First-principles data

We ran r2SCAN+U on BeNiP2O7 [C2] and found that its formation energy is -2.25 eV/atom.
We ran r2SCAN+rVV10 on SiTeSe [Cc] and found that its formation energy is -0.27 eV/atom.
When Th3Tl5 [Cmcm] is calculated with r2SCAN+rVV10, the formation energy is -0.28 eV/atom.
When Sc2OsSi2 [Pbam] (spin-unpolarized) is calculated with r²SCAN, the formation energy is -0.87 eV/atom.
We ran r²SCAN on Nb2N3 [Immm] and found that its formation energy is -1.11 eV/atom.
We ran r²SCAN on SrPd5P3 [Cmcm] and found that its formation energy is -0.71 eV/atom.
We ran PBE0 on Ba4CaMgH12 [P-3m1] and found that its formation energy is -0.54 eV/atom.
We ran r²SCAN on RbInTe2 [I4/mcm] and found that its formation energy is -0.91 eV/atom.